compound & space group & case & method & remark & result \\
\hline
SiH2Cl2 adsorbate on a tetragonal WSi2(112) slab with Si termination and a pre-existing W adlayer of 18.5 atoms nm⁻² & - & slab cell with a surface area of 1.24 nm² & optB88-vdW//rev-vdW-DF2 & the same calculation in rev-vdW-DF2 missed its lab check on clean surfaces; the surface itself rearranges; an adsorbed state may be short-lived; it may split as it lands; the layer is metastable; it binds differently on the clean surface & change in adsorption energy from the clean surface (positive if weaker) -3.31 eV \\
monoclinic ZrO2 & P21/c & Al–Si defect pair (Al(Zr)–Si(Zr)), charge -1, C1 symmetry, atom: the defect's Si, with 4 O as neighbours & r²SCAN & - & on-site force constant (stiffest axis, with all other atoms held) 45.5 eV/Å²; on-site force constant (middle axis, with all other atoms held) 40.9 eV/Å²; on-site force constant (softest axis, with all other atoms held) 29.0 eV/Å² \\
underdense amorphous InGaZnO4 of density 4.75 g/cm³ & - & O atom (neighbours In at 2.05 Å (which has 4 O), In at 2.10 Å (5 O), In at 2.14 Å (3 O); 2.82 Å from the defect) at an O vacancy holding one H (charge 0; as H on metal; the missing O was bonded to 2 In and 1 Ga; nearest metals Ga at 1.8 Å, In at 2.3 Å, Zn at 2.9 Å, In at 3.0 Å and Ga at 3.1 Å) & HSE06 on r2SCAN geometries & not checked against measurements; a learned potential made the glass; this form is never the stable one in HSE06 & isotropic ¹⁷O hyperfine coupling -115 MHz; principal ¹⁷O hyperfine value (smallest in size) -100 MHz; principal ¹⁷O hyperfine value (middle in size) -101 MHz; principal ¹⁷O hyperfine value (largest in size) -142 MHz \\
B2 Hf1 & P6/mmm & Y diffusion by exchange with a vacancy, substitutional on the Hf site, paired with V_Hf & r²SCAN & this method missed its lab check; may not be converged with the cell's size & activation energy of diffusion at a fixed vacancy concentration 6.71 eV \\
initially bare Rh(111), after adsorbing 24.1 H per nm² & - & removal of one surface atom as RhH(g), 0.75 nm² cell & RPBE//r2SCAN+rVV10 & not checked against measurements; a rebuilt layer, which a real surface needn't reach; an upper bound; r2SCAN+rVV10's magnetism here may be an artefact & removal energy (at the easiest site found, with any ligands taken from the surface) 4.16 eV \\
F-passivated 2×1 Si(100) surface with each dimer atom capped by a single F & - & one impact of a neutral 75 eV Ar atom, incidence angle 0° from the normal, aiming point displaced 0.1 Å from the centre of the widest gap between the outermost atoms, closest approach of the incident line 1.89 Å to Si 1.2 Å down and 0.15 Å to Si 2.5 Å down from the top, substrate temperature 0 K, depths taken below the uppermost host atom, with negative values above it & r2SCAN molecular dynamics & one trajectory, not a mean & distance from the projectile to its nearest atom (at 504.9 fs) 2.70 Å \\
unsupported (111) nanosheet comprising 6 cationic layers of m-HfO2 (P21/c) & - & no surface passivation, La incorporated mid-film on Hf sites, 2 per 49 Å² cell along with 1 oxygen vacancy & PBEsol on r2SCAN+rVV10 geometries & not checked against measurements & solution energy (taking up hexagonal La2O3 and giving off monoclinic HfO2) 0.848 eV per La; magnitude of the change on doping in the vacuum-level step 0.12 eV \\
Si0.5Ge0.5(100) surface with OH on the Si atom and H on the Ge atom of every dimer, on alternating sides of the dimer row & - & etch step (*GeH)(*Si)2Si(OH) + HF(g) → (*GeH)(*Si)2SiF + H2O(g) (HF replacing OH), Si site, nearest neighbors before the step: O 1.66 Å, Si 2.35 Å, Si 2.36 Å, Ge 2.47 Å, bond broken: 1.66 Å, cell area: 1.22 nm² & RPBE//r2SCAN+rVV10 & not checked against measurements; one random arrangement of the alloy & adsorption energy before reaction (negative if bound) -0.34 eV; reaction energy (from the separated reactants to the separated products) -0.45 eV; reaction energy (from the separated reactants to the adsorbed products, before desorption) -0.42 eV; desorption energy of the gaseous product -0.03 eV \\